Simulation summary

[r²SCAN+SOC] CdS (cadmium sulfide) (space group P4_2/mnm), (110) slab, 12.5 Å thick film: work function = 4.92 eV; vs measured: CdS (P63mc): work function = 5.01 eV
[r2SCAN] Lu4Te3S3O (space group C2) (remark: doubtful: the cell and its end members may not have kept one structure): energy of mixing from Lu4Te3S4 and Lu4Te3O4 in the C2/m structure = 76.61 meV/atom
[r2SCAN] chalcopyrite ZnGeP2 (space group I-42d), Se substituting for P, 1 in 16: lattice constant a = 5.464 Å, lattice constant c = 10.82 Å, mean distance from the doped site to its 4 nearest neighbours = 2.514 Å, change in volume per atom = 1.454 %
[r2SCAN] Ca-Au compound CaAu7 (space group Fm-3m), neutral Ca_{Au} (next to 12 Au), 32 atoms per supercell: density of states within about 0.4 eV of the Fermi level = 0.320 states/eV per atom
[HSEsol] Ni-Cu compound NiCu (space group Pnma), (100) slab, 10.5 Å thick film (remark: doubtful): work function = 4.47 eV
[PET-OMat-S+D3(BJ) (machine-learned potential)] Ga5As4Sb (100) surface (space group I-4), 9.1 Å thick film: surface energy = 0.94 J/m²
[HSE06] Cu2Sb3 (copper antimonide) (space group R-3c), (10-11) slab, 8.4 Å thick film: work function = 4.55 eV
[PBEsol] Y-Ru-Ni compound Y2RuNi (space group Fm-3m), (110) slab, 7.1 Å thick film: work function = 3.68 eV
[MACE-MPA-0 (machine-learned potential)] K4ZnAsP (space group R3m): shear modulus (Hill average) = 7.74 GPa, Young's modulus (Hill average) = 19.76 GPa, highest zone-centre vibration of the computed cell = 380.9 cm⁻¹, Poisson's ratio (Hill average) = 0.277, longitudinal speed of sound in a polycrystal = 3.394 km/s, transverse speed of sound in a polycrystal = 1.886 km/s
[r2SCAN] Cd5SSeTe3 (space group Cm), (010) surface, 6.7 Å film: surface energy = 0.32 J/m²
[HSE06] Nb-Ru-Ni compound NbRu2Ni (space group P4/mmm), Hf_{Nb}, 1 out of 8 (remark: doubtful: it includes the strain energy of another functional's geometry): substitution energy = -0.25 eV
[PET-MAD-S 1.6 (machine-learned potential)] V4SnC2Se (space group P-6m2), Si_{C}, 1 out of 8: substitution energy = 2.02 eV
[rVV10] CrCl2I (space group Cmcm) (remark: not the ground state): magnetic moment = 0.75 μB per atom
[PBEsol] Y-Co-Sn compound YCoSn (space group Pnma): formation energy = -0.55 eV per atom
[N12-SX] CoSb2O3Br2, ultrathin sheet: electron affinity = 2.97 eV
[PBEsol] In3BiTe4 (indium bismuth telluride) (space group I4/mmm), (100) slab, 9.4 Å thick film: work function = 4.32 eV
[r2SCAN] Sr3Ca5Ni2S12 (strontium calcium nickel sulfide) (space group R32): electron effective mass = 0.55 electron masses
[r²SCAN+D3(BJ)-ATM] beta-ZrSi (100) surface (space group Cmcm), 7.5 Å thick film: calculated band gap = 0.00 eV; vs measured: bulk ZrSi (phase not stated): band gap = 0 eV (metallic, no gap)
[r2SCAN] wolframite-type InVO4 (space group P2/c), Ga_{V}, 1 out of 4: substitution energy = 6.26 eV
[rMS-RPBEl] TiTaMnIr (space group F-43m), (110) surface, 4.3 Å film: magnetic moment = 0.25 μB per atom
[PBEsol] Rb2TaCl6 (space group Fm-3m), (111) surface, 5.7 Å film: surface energy = 0.07 J/m²
[r2SCAN] Nb4VSi3 (niobium vanadium silicide) (space group C2/c): lattice constant a = 11.12 Å, lattice constant b = 9.956 Å, lattice constant c = 4.943 Å
[r2SCAN] CdPtRh2O6 (space group Cmmm), neutral Pt-on-Rh antisite, 30-atom cell: mean outward shift of the defect site's first shell of neighbours = 0.015 Å, largest shift of a host atom = 0.056 Å
[HSEsol] NaAuC2 (space group P4/mmm), (110) surface, 10.5 Å film: ionization energy = 6.22 eV
[PBEsol] InGa4P5 (indium gallium phosphide) (space group R3m): lattice constant a = 3.905 Å, lattice constant c = 48.00 Å
[MACE-MPA-0 (machine-learned potential)] CsRbInBiI6 (space group R3): bulk modulus = 12 GPa
[PET-OMAD-S (machine-learned potential)] InAl2As3 (space group Pmn21), (100) surface, 6.2 Å film: surface energy = 0.70 J/m²
[PBEsol] NbPtSi (niobium platinum silicide) (space group Pnma), (110) slab, 8.2 Å thick film: density of states within about 0.2 eV of the Fermi level = 0.688 states/eV per atom
[PET-MAD-S 1.6 (machine-learned potential)] SrCaAu2Zn2 (space group P-3m1), (11-20) surface, 6.8 Å film: surface energy = 0.87 J/m²
[HSE06] In2CrTeO8 (space group Cmmm): calculated band gap = 2.04 eV
[PBEsol] Heusler LiNi2Ge (space group Fm-3m), Au_{Ni}, 1 out of 16: density of states within about 0.4 eV of the Fermi level = 0.582 states/eV per atom
[MVS] Hf2NbC3 (hafnium niobium carbide) (space group I4/mmm): density of states within about 0.2 eV of the Fermi level = 0.203 states/eV per atom